Relaxed structures from a DFT study of SiH3SiHSiH3 adsorbed on Si-terminated PtSi(011) (axes b < a < c) precovered with 3.8 CH2CHCH2 per nm²

They can include metastable forms and reference structures, such as a clean host or a free molecule. Learned potentials proposed many of the starting structures, and made any amorphous part.

A slab (C18H37Pt48Si51), relaxed in rev-vdW-DF2 with the first 48 atoms held:
154
Lattice="13.2958 0 0 -5.9615 11.8844 0 0 0 27.5" pbc="T T F"
Si 6.135 1.099 6
Si 12.101 1.52 6
Si 1.321 4.07 6
Si 7.286 4.491 6
Si -3.494 7.041 6
Si 2.472 7.462 6
Si 4.988 10.012 6
Si -2.342 10.433 6
Pt 3.877 0.831 6.859
Pt 8.06 2.352 6.859
Pt -0.938 3.802 6.859
Pt 3.245 5.323 6.859
Pt 7.544 6.773 6.859
Pt -1.569 8.294 6.859
Pt 2.729 9.744 6.859
Pt 6.912 11.265 6.859
Pt 10.164 0.376 7.21
Pt 1.167 1.826 7.21
Pt 5.35 3.347 7.21
Pt 9.648 4.797 7.21
Pt 0.535 6.318 7.21
Pt 4.834 7.768 7.21
Pt -4.279 9.289 7.21
Pt 0.019 10.739 7.21
Si 7.906 0.108 8.069
Si 10.422 2.658 8.069
Si 3.091 3.079 8.069
Si 5.607 5.629 8.069
Si -1.723 6.051 8.069
Si 0.793 8.601 8.069
Si 6.758 9.022 8.069
Si -4.021 11.572 8.069
Si 4.608 0.151 9.099
Si 7.124 2.701 9.099
Si -0.206 3.122 9.099
Si 2.31 5.672 9.099
Si 8.275 6.093 9.099
Si -2.505 8.643 9.099
Si 3.461 9.065 9.099
Si 5.977 11.615 9.099
Pt 0.567 0.984 9.958
Pt 4.866 2.433 9.958
Pt 9.049 3.955 9.958
Pt 0.051 5.405 9.958
Pt 4.234 6.926 9.958
Pt 8.533 8.376 9.958
Pt -0.58 9.897 9.958
Pt 3.719 11.347 9.958
Pt -2.691 6.407 10.248
Pt 6.934 0.469 10.265
Pt 11.182 1.952 10.259
Pt 2.125 3.438 10.267
Pt 6.364 4.928 10.266
Pt 1.55 7.904 10.255
Pt 5.792 9.386 10.264
Pt -3.264 10.869 10.26
Si 2.848 1.291 11.085
Si 8.94 1.638 11.077
Si -1.949 4.255 11.088
Si 4.122 4.611 11.084
Si 6.518 7.24 11.079
Si -0.706 7.595 11.084
Si 1.706 10.21 11.077
Si 7.788 10.558 11.092
Si -0.437 1.192 12.312
Si 5.492 1.609 12.296
Si 8.021 4.138 12.288
Si 0.715 4.578 12.278
Si 3.252 7.122 12.295
Si 9.162 7.554 12.291
Si -1.6 10.086 12.291
Si 4.371 10.548 12.303
Pt 10.007 5.332 12.981
Pt 0.904 6.899 13.003
Pt -3.942 9.865 13.035
Pt 10.516 0.969 13.059
Pt 7.802 1.851 13.148
Pt 1.544 2.391 13.058
Pt 5.69 3.916 13.05
Pt 5.211 8.339 13.055
Pt 0.381 11.281 13.051
Pt 3.553 0.386 13.165
Pt -1.235 3.382 13.208
Pt 3.017 4.836 13.177
Pt 7.217 6.321 13.157
Pt -1.839 7.79 13.199
Pt 2.442 9.316 13.159
Pt 6.671 10.782 13.184
Si 1.281 0.141 14.135
Si 3.802 2.685 14.138
Si 9.758 3.108 14.108
Si -0.976 5.677 14.081
Si 4.961 6.083 14.13
Si 7.485 8.617 14.117
Si 0.18 9.037 14.082
Si 2.631 11.621 14.121
C -1.599 7.686 15.522
H 5.948 1.124 15.662
H -2.647 7.832 15.793
C -0.678 8.857 15.779
H 7.369 4.062 15.866
C -1.067 6.307 15.872
H 2.626 7.156 15.922
H -1.247 9.788 15.939
C 4.248 2.486 15.992
C 9.48 3.408 15.975
C 4.685 6.363 16.009
C 7.747 8.471 16.012
C 2.876 11.532 16.012
H 1.312 3.789 16.138
H 9.986 4.377 16.142
H 3.574 9.443 16.139
H 9.801 0.162 16.173
H 4.81 3.411 16.221
H 7.606 6.275 16.186
H 5.199 7.321 16.206
C 5.079 1.286 16.309
H 8.45 9.263 16.326
Si 0.832 0.57 16.415
H -1.004 3.131 16.395
H -0.087 6.322 16.372
H 6.754 8.76 16.404
H 8.058 0.28 16.471
H 10.053 2.646 16.532
C 8.075 3.483 16.475
H -1.78 5.731 16.482
C 3.267 6.45 16.465
H 5.585 10.558 16.491
H 3.325 2.509 16.595
H 5.234 5.585 16.569
C 8.13 7.148 16.59
H 0.026 8.708 16.614
C 2.904 10.169 16.616
Si 0.395 2.839 16.827
H 2.058 0.171 17.181
C 4.856 0.435 17.317
C 2.756 5.749 17.482
Si 6.352 11.384 17.463
H -0.442 11.472 17.494
C 7.651 2.91 17.606
C 9.02 6.963 17.569
C 2.194 9.789 17.684
H 1.717 5.866 17.793
H 6.62 3.001 17.947
H 11.384 0.532 18.025
H 4.016 0.559 18.004
H 3.359 5.032 18.047
H 9.214 5.967 17.973
H -3.728 7.799 18.015
H 2.275 8.778 18.087
H 8.325 2.317 18.231
H 1.526 10.484 18.2
H 0.474 3.072 18.31
H 6.814 10.509 18.584

A slab (C18H37Pt48Si51), relaxed in rev-vdW-DF2 with the first 48 atoms held:
154
Lattice="13.2958 0 0 -5.9615 11.8844 0 0 0 27.5" pbc="T T F"
Si 6.135 1.099 6
Si 12.101 1.52 6
Si 1.321 4.07 6
Si 7.286 4.491 6
Si -3.494 7.041 6
Si 2.472 7.462 6
Si 4.988 10.012 6
Si -2.342 10.433 6
Pt 3.877 0.831 6.859
Pt 8.06 2.352 6.859
Pt -0.938 3.802 6.859
Pt 3.245 5.323 6.859
Pt 7.544 6.773 6.859
Pt -1.569 8.294 6.859
Pt 2.729 9.744 6.859
Pt 6.912 11.265 6.859
Pt 10.164 0.376 7.21
Pt 1.167 1.826 7.21
Pt 5.35 3.347 7.21
Pt 9.648 4.797 7.21
Pt 0.535 6.318 7.21
Pt 4.834 7.768 7.21
Pt -4.279 9.289 7.21
Pt 0.019 10.739 7.21
Si 7.906 0.108 8.069
Si 10.422 2.658 8.069
Si 3.091 3.079 8.069
Si 5.607 5.629 8.069
Si -1.723 6.051 8.069
Si 0.793 8.601 8.069
Si 6.758 9.022 8.069
Si -4.021 11.572 8.069
Si 4.608 0.151 9.099
Si 7.124 2.701 9.099
Si -0.206 3.122 9.099
Si 2.31 5.672 9.099
Si 8.275 6.093 9.099
Si -2.505 8.643 9.099
Si 3.461 9.065 9.099
Si 5.977 11.615 9.099
Pt 0.567 0.984 9.958
Pt 4.866 2.433 9.958
Pt 9.049 3.955 9.958
Pt 0.051 5.405 9.958
Pt 4.234 6.926 9.958
Pt 8.533 8.376 9.958
Pt -0.58 9.897 9.958
Pt 3.719 11.347 9.958
Pt -2.691 6.409 10.245
Pt 6.934 0.47 10.273
Pt 11.181 1.954 10.253
Pt 2.127 3.436 10.27
Pt 6.365 4.929 10.264
Pt 1.55 7.905 10.256
Pt 5.792 9.387 10.264
Pt -3.262 10.87 10.263
Si 2.849 1.29 11.091
Si 8.937 1.64 11.08
Si -1.947 4.255 11.083
Si 4.124 4.61 11.085
Si 6.518 7.24 11.079
Si -0.706 7.597 11.085
Si 1.7 10.211 11.078
Si 7.79 10.557 11.091
Si -0.433 1.19 12.307
Si 5.495 1.604 12.302
Si 8.021 4.133 12.29
Si 0.719 4.576 12.278
Si 3.251 7.119 12.294
Si 9.163 7.557 12.291
Si -1.593 10.095 12.298
Si 4.371 10.544 12.293
Pt 10.522 0.975 13.035
Pt 5.692 3.915 13.046
Pt 10.01 5.335 12.967
Pt 0.901 6.897 13.003
Pt -3.94 9.866 13.039
Pt 1.541 2.389 13.067
Pt 5.212 8.336 13.053
Pt 0.385 11.283 13.084
Pt 3.55 0.39 13.177
Pt 7.807 1.848 13.161
Pt -1.233 3.383 13.203
Pt 3.018 4.832 13.179
Pt 7.22 6.32 13.155
Pt -1.837 7.796 13.2
Pt 2.44 9.309 13.15
Pt 6.668 10.777 13.181
Si 1.262 0.137 14.14
Si 3.806 2.685 14.146
Si 9.764 3.112 14.102
Si -0.98 5.676 14.076
Si 4.961 6.085 14.128
Si 7.484 8.616 14.117
Si 0.184 9.034 14.093
Si 2.663 11.614 14.109
C -1.606 7.681 15.524
H 5.689 0.844 15.741
H -2.652 7.836 15.795
C -0.672 8.84 15.79
H 7.308 3.835 15.924
C -1.085 6.296 15.869
H 2.688 7.295 15.916
H 4.046 10.741 15.926
C 3.188 11.431 15.93
C 4.274 2.518 16
C 9.482 3.459 15.963
C 4.687 6.364 16.006
C 7.751 8.466 16.01
H -1.23 9.775 15.968
H 4.992 3.346 16.149
H 9.82 4.506 16.062
H 9.529 0.552 16.186
H 1.396 3.777 16.161
H 7.585 6.266 16.174
H 5.255 7.287 16.214
H 8.47 9.245 16.322
Si 0.787 0.559 16.42
C 4.901 1.223 16.402
H -0.938 3.192 16.376
H -0.11 6.302 16.378
H 6.767 8.78 16.408
H 10.188 2.835 16.539
C 8.095 3.325 16.495
H -1.806 5.717 16.465
C 3.273 6.537 16.451
H 3.388 2.746 16.616
H 5.179 5.548 16.564
C 8.113 7.134 16.586
H 0.034 8.671 16.619
Si 0.442 2.848 16.829
C 2.154 11.008 16.911
H 1.305 11.687 17.037
H 2.02 0.121 17.154
H 5.734 10.309 17.309
C 4.586 0.535 17.505
C 2.708 5.856 17.453
C 7.777 2.652 17.605
C 8.995 6.939 17.572
H 3.063 9.204 17.576
C 2.224 9.899 17.656
Si 6.365 11.589 17.743
H 1.678 6.04 17.762
H -0.872 11.485 17.759
H 11.248 0.734 17.862
H 6.75 2.587 17.964
H 3.259 5.093 18.011
H 9.178 5.941 17.975
H -3.749 7.769 18.022
H 3.823 0.886 18.203
H 8.539 2.129 18.191
H 0.504 3.077 18.313
H 1.449 9.652 18.384
H 6.943 11.376 19.107

A slab (C18H37Pt48Si51), relaxed in rev-vdW-DF2 with the first 48 atoms held:
154
Lattice="13.2958 0 0 -5.9615 11.8844 0 0 0 27.5" pbc="T T F"
Si 6.135 1.099 6
Si 12.101 1.52 6
Si 1.321 4.07 6
Si 7.286 4.491 6
Si -3.494 7.041 6
Si 2.472 7.462 6
Si 4.988 10.012 6
Si -2.342 10.433 6
Pt 3.877 0.831 6.859
Pt 8.06 2.352 6.859
Pt -0.938 3.802 6.859
Pt 3.245 5.323 6.859
Pt 7.544 6.773 6.859
Pt -1.569 8.294 6.859
Pt 2.729 9.744 6.859
Pt 6.912 11.265 6.859
Pt 10.164 0.376 7.21
Pt 1.167 1.826 7.21
Pt 5.35 3.347 7.21
Pt 9.648 4.797 7.21
Pt 0.535 6.318 7.21
Pt 4.834 7.768 7.21
Pt -4.279 9.289 7.21
Pt 0.019 10.739 7.21
Si 7.906 0.108 8.069
Si 10.422 2.658 8.069
Si 3.091 3.079 8.069
Si 5.607 5.629 8.069
Si -1.723 6.051 8.069
Si 0.793 8.601 8.069
Si 6.758 9.022 8.069
Si -4.021 11.572 8.069
Si 4.608 0.151 9.099
Si 7.124 2.701 9.099
Si -0.206 3.122 9.099
Si 2.31 5.672 9.099
Si 8.275 6.093 9.099
Si -2.505 8.643 9.099
Si 3.461 9.065 9.099
Si 5.977 11.615 9.099
Pt 0.567 0.984 9.958
Pt 4.866 2.433 9.958
Pt 9.049 3.955 9.958
Pt 0.051 5.405 9.958
Pt 4.234 6.926 9.958
Pt 8.533 8.376 9.958
Pt -0.58 9.897 9.958
Pt 3.719 11.347 9.958
Pt -2.691 6.409 10.244
Pt 6.934 0.469 10.274
Pt 11.181 1.954 10.253
Pt 2.127 3.436 10.27
Pt 6.365 4.928 10.264
Pt 1.55 7.904 10.256
Pt 5.792 9.387 10.264
Pt -3.262 10.87 10.263
Si 2.849 1.29 11.091
Si 8.937 1.64 11.079
Si -1.946 4.255 11.083
Si 4.124 4.609 11.085
Si 6.518 7.24 11.078
Si -0.707 7.597 11.085
Si 1.7 10.211 11.078
Si 7.79 10.557 11.091
Si -0.433 1.189 12.307
Si 5.495 1.603 12.302
Si 8.021 4.133 12.29
Si 0.719 4.575 12.278
Si 3.251 7.118 12.295
Si 9.163 7.556 12.29
Si -1.592 10.094 12.299
Si 4.372 10.544 12.293
Pt 10.522 0.975 13.035
Pt 5.692 3.914 13.048
Pt 10.01 5.335 12.965
Pt 0.901 6.896 13.003
Pt -3.94 9.864 13.039
Pt 1.541 2.387 13.067
Pt 5.212 8.335 13.052
Pt 2.44 9.308 13.15
Pt 0.386 11.282 13.085
Pt 3.551 0.389 13.178
Pt 7.807 1.847 13.16
Pt -1.233 3.383 13.204
Pt 3.019 4.831 13.178
Pt 7.22 6.319 13.154
Pt -1.837 7.795 13.2
Pt 6.668 10.776 13.181
Si 1.263 0.135 14.139
Si 3.807 2.684 14.147
Si 9.762 3.112 14.102
Si -0.979 5.676 14.077
Si 4.961 6.083 14.128
Si 7.483 8.615 14.117
Si 0.184 9.032 14.094
Si 2.664 11.613 14.107
C -1.607 7.68 15.525
H 5.714 0.868 15.75
H -2.653 7.835 15.796
C -0.672 8.838 15.791
H 7.286 3.742 15.949
C -1.087 6.294 15.87
H 2.656 7.234 15.916
H 4.081 10.783 15.914
C 3.191 11.432 15.927
C 4.269 2.519 16.003
C 9.476 3.472 15.961
H 9.759 4.538 16.039
C 4.683 6.365 16.005
C 7.748 8.46 16.01
H -1.23 9.774 15.969
H 9.482 0.566 16.199
H 4.972 3.358 16.16
H 1.393 3.772 16.151
H 7.581 6.259 16.169
H 5.223 7.307 16.205
H 8.466 9.238 16.325
Si 0.79 0.555 16.42
C 4.914 1.232 16.406
H -0.938 3.183 16.369
H -0.114 6.299 16.382
H 6.764 8.774 16.407
H 10.22 2.896 16.538
C 8.105 3.273 16.511
H -1.81 5.714 16.462
C 3.266 6.497 16.454
H 3.377 2.729 16.614
H 5.202 5.568 16.567
C 8.108 7.127 16.583
H 0.034 8.669 16.62
Si 0.442 2.844 16.823
C 2.177 10.943 16.898
H 1.294 11.576 17.03
H 2.023 0.119 17.153
H 5.745 10.302 17.323
C 4.599 0.536 17.503
C 2.726 5.807 17.463
H 3.175 9.177 17.537
C 7.834 2.588 17.627
C 8.988 6.929 17.571
C 2.301 9.827 17.625
Si 6.368 11.589 17.746
H 1.691 5.962 17.775
H -0.847 11.492 17.76
H 11.245 0.73 17.851
H 6.816 2.474 17.998
H 3.302 5.066 18.025
H 9.17 5.931 17.974
H -3.757 7.759 18.023
H 3.824 0.872 18.195
H 8.629 2.106 18.204
H 0.503 3.078 18.307
H 1.538 9.527 18.346
H 6.943 11.394 19.113

A slab (C18H37Pt48Si51), relaxed in rev-vdW-DF2 with the first 48 atoms held:
154
Lattice="13.2958 0 0 -5.9615 11.8844 0 0 0 27.5" pbc="T T F"
Si 6.135 1.099 6
Si 12.101 1.52 6
Si 1.321 4.07 6
Si 7.286 4.491 6
Si -3.494 7.041 6
Si 2.472 7.462 6
Si 4.988 10.012 6
Si -2.342 10.433 6
Pt 3.877 0.831 6.859
Pt 8.06 2.352 6.859
Pt -0.938 3.802 6.859
Pt 3.245 5.323 6.859
Pt 7.544 6.773 6.859
Pt -1.569 8.294 6.859
Pt 2.729 9.744 6.859
Pt 6.912 11.265 6.859
Pt 10.164 0.376 7.21
Pt 1.167 1.826 7.21
Pt 5.35 3.347 7.21
Pt 9.648 4.797 7.21
Pt 0.535 6.318 7.21
Pt 4.834 7.768 7.21
Pt -4.279 9.289 7.21
Pt 0.019 10.739 7.21
Si 7.906 0.108 8.069
Si 10.422 2.658 8.069
Si 3.091 3.079 8.069
Si 5.607 5.629 8.069
Si -1.723 6.051 8.069
Si 0.793 8.601 8.069
Si 6.758 9.022 8.069
Si -4.021 11.572 8.069
Si 4.608 0.151 9.099
Si 7.124 2.701 9.099
Si -0.206 3.122 9.099
Si 2.31 5.672 9.099
Si 8.275 6.093 9.099
Si -2.505 8.643 9.099
Si 3.461 9.065 9.099
Si 5.977 11.615 9.099
Pt 0.567 0.984 9.958
Pt 4.866 2.433 9.958
Pt 9.049 3.955 9.958
Pt 0.051 5.405 9.958
Pt 4.234 6.926 9.958
Pt 8.533 8.376 9.958
Pt -0.58 9.897 9.958
Pt 3.719 11.347 9.958
Pt 6.934 0.469 10.266
Pt 11.183 1.952 10.258
Pt 2.125 3.438 10.267
Pt 6.365 4.929 10.263
Pt -2.692 6.405 10.254
Pt 1.55 7.903 10.254
Pt 5.793 9.386 10.261
Pt -3.264 10.869 10.261
Si 2.847 1.291 11.084
Si 8.942 1.639 11.074
Si -1.952 4.255 11.092
Si 4.123 4.61 11.083
Si 6.52 7.239 11.08
Si -0.706 7.595 11.085
Si 1.706 10.21 11.073
Si 7.788 10.559 11.091
Si -0.442 1.196 12.315
Si 5.491 1.606 12.293
Si 8.021 4.138 12.289
Si 0.712 4.575 12.279
Si 3.253 7.117 12.294
Si 9.163 7.555 12.294
Si -1.599 10.085 12.292
Si 4.37 10.55 12.302
Pt 5.691 3.915 13.04
Pt 10 5.335 13.004
Pt 0.905 6.896 13.002
Pt 5.211 8.339 13.047
Pt -3.944 9.865 13.036
Pt 10.511 0.973 13.057
Pt 7.801 1.848 13.143
Pt 1.542 2.391 13.055
Pt 0.381 11.28 13.055
Pt 3.552 0.384 13.164
Pt -1.245 3.385 13.212
Pt 3.017 4.832 13.176
Pt 7.22 6.323 13.161
Pt -1.837 7.79 13.199
Pt 2.442 9.311 13.151
Pt 6.667 10.787 13.181
Si 1.28 0.142 14.137
Si 3.801 2.68 14.134
Si 9.744 3.121 14.118
Si -0.973 5.678 14.082
Si 4.967 6.078 14.128
Si 7.476 8.623 14.113
Si 0.184 9.033 14.08
Si 2.634 11.614 14.117
C -1.588 7.689 15.525
H 5.745 0.892 15.65
H -2.634 7.852 15.788
C -0.653 8.847 15.785
C -1.082 6.301 15.874
H 2.616 7.087 15.932
H 7.429 2.35 16.017
C 4.275 2.514 15.982
C 9.45 3.234 16.009
C 4.697 6.353 16.006
C 7.694 8.521 16.012
H -1.211 9.78 15.969
C 2.896 11.487 16.005
H 4.93 3.39 16.141
H 1.29 3.814 16.109
H 3.606 9.4 16.107
H 9.825 0.108 16.171
H 5.186 7.325 16.194
H 7.805 6.325 16.278
H 8.292 9.397 16.321
Si 0.859 0.59 16.419
C 4.997 1.26 16.364
H 10.047 2.38 16.387
H -1.016 3.121 16.369
H 9.934 4.147 16.392
H -1.825 5.725 16.448
H -0.119 6.294 16.406
H 6.663 8.702 16.37
H 8.083 0.219 16.493
C 8.046 3.112 16.506
C 3.282 6.405 16.477
H 5.607 10.585 16.546
H 3.378 2.667 16.607
H 5.277 5.591 16.554
C 8.222 7.274 16.637
H 0.064 8.679 16.606
C 2.926 10.114 16.587
Si 0.387 2.855 16.805
H 2.105 0.225 17.172
C 4.802 0.578 17.498
C 7.511 3.82 17.505
C 2.801 5.705 17.508
Si 6.396 11.408 17.503
C 9.136 7.261 17.613
C 2.208 9.722 17.645
H -0.586 11.561 17.722
H 6.491 3.628 17.845
H 1.761 5.798 17.828
H 8.073 4.588 18.04
H -3.725 8.187 18.001
H 2.289 8.708 18.042
H 11.442 0.562 18.078
H 3.429 5.013 18.076
H 9.485 6.331 18.064
H 4.068 0.895 18.243
H 1.532 10.411 18.158
H 0.459 3.105 18.285
H 6.872 10.531 18.617
